Ge4InBiSb2Te10 (Pm) by MACE-MPA-0 (machine-learned potential) (remark: doubtful: the cell and its end members may not have kept one structure) → energy of mixing from Ge2BiSbTe5 and Ge2InSbTe5 in the Cm structure 0.642 meV/atom